Simulation summary

DFT-PBE predicts that Ta2TiC3 in P-3m1 has a V/N of 10.9 A^3/atom. vdW-DF-C09 gives PtAl5 in P4/mmm (using the NiAl5 cell parameters) an electronic DOS in a window of about ±0.2 eV centered on the Fermi energy of 0.360 states/eV per atom. PET-OMAD-S (machine-learned potential) gives Sr3SnTe4 in Pm-3m a Debye temperature from elastic wave velocities of 201.4 K. DFT-PBEsol predicts that K4BeSb2 in R-3m (remark: doubtful) has a hole effective mass m_h* harmonically averaged over directions of 1.687 mₑ. PET-OMAD-S (machine-learned potential) predicts that YTlSe2 in R-3m has a C44 of 26.15 GPa, an isotropic Poisson ratio (VRH) of 0.268, an aggregate compressional wave velocity V_P of 3.298 km/s, an aggregate shear-wave velocity V_S of 1.856 km/s and a Debye temperature from elastic wave velocities of 203.0 K. Experiment gives AlSb (zincblende, F-43m) at ambient pressure a smallest direct gap of 2.3 eV (295 K, critical point E0, electroreflectance). GW (G0W0 from PBE) predicts that AlSb in F-43m (at 1 GPa) has a calculated smallest direct gap of 2.495 eV. AM05 predicts that K2PdC2 in P-3m1 (uniaxially strained by +1.5% along [0001]) has a m_e* of 0.40 mₑ. PBE+D3(BJ) gives H2CdO2 in P-3m1 (-2.4% biaxial strain in the (0001) plane) (remark: doubtful) a hole effective mass m_h* harmonically averaged over directions of 1.148 mₑ.